Formula, Symmetry, Theory, Result
rhombohedral Zn3CdSSe3, R3m, SevenNet-l3i5 (machine-learned potential), formation energy per atom -0.4 eV/atom
cubic Y3AlN, Pm-3m, DFT-r2SCAN, average DOS within approximately ±0.2 eV of the Fermi level 0.398 states/eV per atom; directionally averaged bare plasma frequency 3.219 eV; mean ρ_0 × λ over crystal directions 22.23 10⁻¹⁶ Ω m²